DFT results

compound	symmetry	case	theory	remark	formation energy [eV]
trigonal BaMnS2O8	#150	neutral interstitial lithium atom (Li_i), relative to the pure elements, supercell of 36 atoms	HSE06 hybrid DFT	doubtful: it includes the strain energy of another functional's geometry	1.72
trigonal In5AlAs4Sb2	#156	neutral interstitial fluorine atom (F_i), relative to the pure elements, supercell of 36 atoms	SevenNet-0 (machine-learned potential)	-	-2.60
tetragonal Ca2Cu4ZnSi3	#115	neutral copper on the silicon site (Cu_Si) (4-fold site), relative to the pure elements, supercell of 30 atoms	r2SCAN meta-GGA	-	0.95
MgMn2Te4	I41/amd	neutral Mg vacancy, 28-atom cell, from the pure elements	PET-OMat-S (machine-learned potential)	-	1.36